Calculated properties

With r2SCAN meta-GGA, we obtain for LaPt2Ge(0 0 1) (space group Pnma) (d_slab = 8.8 Å) a workfunction of 3.29 eV. Calculations on O_N in Sc3AlN2 (space group P63/mmc) (1 in every 16 substituted) with HISS yield a mean density of states in a window of roughly ±0.4 eV centred on EF of 0.251 states/eV per atom. With r2SCAN meta-GGA, we obtain for Ni substituting for C in C (space group Fd-3m) (1 in 54) a R(589 nm) of 17.23 %, a RI at 589 nm of 2.419, a k at 589 nm of 0.008, a RI at 193 nm of 2.849 and a k at 193 nm of 0.220. With DFT (PBEsol), we obtain for Al substituting for Ga in Sc4Pd2CuGa (space group R-3m) (1 in 4) a ΔE_sub of 0.43 eV. Calculations on RbK2NbO4(1 0 0) (space group I-42m) (d_slab = 8.9 Å) with r2SCAN meta-GGA (remark: doubtful: it includes the strain energy of another functional's geometry) yield a surface energy σ of 0.51 J m⁻². With HSE06+D3(BJ), we obtain for HfZrPtTe6 (space group P3m1) a mean density of states in a window of roughly ±0.4 eV centred on EF of 0.173 states/eV per atom. Calculations on In_Ir (13-fold site) in Ir3Si (space group I4/mcm) (1 in every 24 substituted) with HSE06 hybrid DFT (remark: doubtful: it includes the strain energy of another functional's geometry) yield a ΔE_sub of 1.36 eV. Calculations on Re substituting for W (site 3 of 3) in Ta6W5Al (space group C2/m) (1 in 10) with HSE06 hybrid DFT yield a mean density of states in a window of roughly ±0.4 eV centred on EF of 0.518 states/eV per atom.